1. slab model of the monoclinic Hf0.5Zr0.5O2 (001) surface (P21/c, free-standing, 6 cation layers), Hf/Zr alternating plane by plane, εxx = εyy = +3%, unpassivated: r2SCAN+rVV10 (remark: not checked against measurements) average bond length in cation layer 1 from the surface (averaged over both surfaces) 2.058 Å, average bond length in cation layer 2 from the surface (averaged over both surfaces) 2.117 Å, average bond length in cation layer 3 from the surface (averaged over both surfaces) 2.140 Å
2. amorphous HfO2 with 6.7 OH per nm², reaction O-H* + Hf(MeCp)2Me(OMe) → O-Hf(MeCp)2Me* + MeOH (Hf(MeCp)2Me(OMe) = methoxo(methyl)bis(methylcyclopentadienyl)hafnium) at a full inhibitor layer of butylphosphonic acid (bound by BuPO3H2 + OH* → PC4H10O3* + H2O; 3.3 per nm²), 1.19 nm² cell, gas at 10 Pa: transition-state theory on HSE06-D3(BJ)//r2SCAN+rVV10 (remark: not checked against measurements; a spectator ligand has slipped on or left its metal; no saddle was found; one patch of a glass that a learned potential made; the products lie above the transition state; with estimated vibrations) log10 of the net rate per site in s⁻¹ at 150 °C, ignoring competing reactions -30.4, log10 of the net rate per site in s⁻¹ at 250 °C, ignoring competing reactions -24.9, log10 of the net rate per site in s⁻¹ at 350 °C, ignoring competing reactions -21.2